First-principles data

crystal	system	method	remark	result
SiHI<sub>2</sub>/Si-terminated Mo<sub>3</sub>Si(110) with an F precoverage of 14.8 nm⁻²	supercell area of 1.35 nm²	rev-vdW-DF2	the surface itself rearranges; the layer rearranges into a higher form than its reference, and a lower one may exist; the layer has a lower arrangement that the search missed; may include a further rebuilding of the surface	shortest Si(adsorbate)–Si(surface) bond length 2.48 Å; longest intra-adsorbate I-Si bond length 2.47 Å; r(Si–H) within the adsorbate 1.49 Å
SiHBr adsorbed on Si-terminated HfSi(210) (axes b < c < a)	-	rev-vdW-DF2	-	shortest Si(adsorbate)–Si(surface) bond length 2.67 Å; closest Si(ads)–Hf(surf) contact 2.69 Å; closest H(ads)–Hf(surf) contact 2.09 Å; closest Br(ads)–Hf(surf) contact 2.74 Å; r(Si–H) within the adsorbate 1.58 Å; r(Si–Br) within the adsorbate 2.57 Å
cyclo[C(CH3)(SiI2)CHCHCHCH] adsorbed on Si-terminated ZrSi2(021) (axes c < a < b)	-	rev-vdW-DF2	some starts fell apart, so it may be short-lived	shortest Si(adsorbate)–Si(surface) bond length 2.30 Å; closest I(ads)–Zr(surf) contact 3.24 Å; closest C(ads)–Zr(surf) contact 2.59 Å; closest C(ads)–Si(surf) contact 1.96 Å; maximum C-C bond length within the adsorbate 1.56 Å; r(C–Si) within the adsorbate 1.93 Å
SiClI<sub>2</sub> adsorbate on a Ni/Si-terminated NiSi(010) slab (bulk axes b < a < c)	-	rev-vdW-DF2	-	shortest Si(adsorbate)–Si(surface) bond length 2.34 Å; closest I(ads)–Ni(surf) contact 2.70 Å; r(Cl–Si) within the adsorbate 2.07 Å; longest intra-adsorbate Si-I bond length 2.56 Å
SiH<sub>3</sub>/Si-terminated TaSi<sub>2</sub>(10-12) with an F precoverage of 15.7 nm⁻²	supercell area of 1.53 nm²	rev-vdW-DF2	the surface itself rearranges; the layer rearranges into a lower form than its reference; the layer has a lower arrangement that the search missed; the search may have missed a lower arrangement of the layer; may include a further rebuilding of the surface	shortest Si(adsorbate)–Si(surface) bond length 2.40 Å; r(Si–H) within the adsorbate 1.49 Å
SiHCl<sub>2</sub> on Si-terminated tetragonal WSi<sub>2</sub>(112) with 14.5 preadsorbed F atoms per nm²	supercell area of 1.24 nm²	rev-vdW-DF2	the surface itself rearranges; the layer rearranges into a higher form than its reference, and a lower one may exist; the layer has a lower arrangement that the search missed; may include a further rebuilding of the surface	shortest Si(adsorbate)–Si(surface) bond length 2.42 Å; longest intra-adsorbate Cl-Si bond length 2.08 Å; r(Si–H) within the adsorbate 1.48 Å
SiHI2 adsorbed on Si-terminated tetragonal MoSi2(112) precovered with 4.0 N(CH3)2 per nm²	1.24 nm² cell	rev-vdW-DF2	the surface itself rearranges	shortest Si(adsorbate)–Si(surface) bond length 2.42 Å; longest intra-adsorbate I-Si bond length 2.56 Å; r(Si–H) within the adsorbate 1.49 Å